Calculated properties

r²SCAN+rVV10 run on Rh₂Ge₃Te₃ (R-3, no. 148) finished: density = 7.45 g/cm³, energy above competing phases = -7 meV/atom, cohesive energy = 4.34 eV/atom
r²SCAN+D4 run on Ti₂Nb₄N₃Cl₄F₂ (C2/m, no. 12) finished: density = 4.86 g/cm³, energy above competing phases = 141 meV/atom, states at Fermi level = 0.31 per eV per atom
r2SCAN run on Ta₂MnCo₅B₂ (P4/mbm, no. 127) finished: density = 11.16 g/cm³, energy above competing phases = 21 meV/atom, cohesive energy = 5.91 eV/atom, states at Fermi level = 0.35 per eV per atom
r2SCAN run on KCa₃Pb₃Cl₁₃ (R3, no. 146) finished: density = 3.65 g/cm³, energy above competing phases = 32 meV/atom, cohesive energy = 3.68 eV/atom
r²SCAN+rVV10 run on SrScZn₃ (R-3m, no. 166) finished: density = 4.69 g/cm³, energy above competing phases = 10 meV/atom, cohesive energy = 2.58 eV/atom, states at Fermi level = 0.61 per eV per atom
r2SCAN run on Cu2OCl2 (Fddd) finished: density = 4.03 g/cm³, energy above competing phases = 5 meV/atom, cohesive energy = 3.40 eV/atom; vs experiment: density 4080 kg/m³, or 4.08 g/cm³
r2SCAN run on NaCoTiO₄ (P2₁/m, no. 11) finished: density = 4.04 g/cm³, energy above competing phases = 23 meV/atom, cohesive energy = 5.45 eV/atom
r2SCAN run on Al₂IrO₆ (P4₂/mnm, no. 136) finished: density = 6.67 g/cm³, energy above competing phases = 42 meV/atom, cohesive energy = 5.62 eV/atom, states at Fermi level = 0.13 per eV per atom